Simulation summary

- PdS2 [#164]: vdW-DF-cx calculated band gap E_g of an isolated single layer 1.21 eV
- NbHSe2 [#194]: optB88-vdW calculated band gap E_g of an isolated single layer 2.11 eV
- tetragonal BaSnF4: r²SCAN+rVV10 calculated band gap E_g of an isolated single layer 4.52 eV
- GeICl [#156]: r²SCAN+D4 calculated band gap E_g of an isolated single layer 2.90 eV
- MgH2F4 [P21/c], orbitals: F H Mg: r²SCAN+rVV10 calculated band gap E_g of an isolated single layer 8.97 eV
- Bi3Al2Te3I2Br7 [#8]: r²SCAN+D4 calculated band gap E_g of an isolated single layer 0.75 eV
- 3R-Lu2CCl2: r²SCAN+rVV10 calculated band gap E_g of an isolated single layer 1.20 eV
- LiPO2F2 [#113]: rev-vdW-DF2 calculated band gap E_g of an isolated single layer 5.99 eV
- AcCl2F [#194]: optB86b-vdW calculated band gap E_g of an isolated single layer 5.35 eV
- Li2SiH4Cl2 [P3]: r²SCAN+rVV10 calculated band gap E_g of an isolated single layer 6.39 eV
- ScTeBr [#59]: r²SCAN+D4 calculated band gap E_g of an isolated single layer 0.92 eV
- Mg(HF)2(BF4)2 [#14]: r²SCAN+rVV10 calculated band gap E_g of an isolated single layer 9.20 eV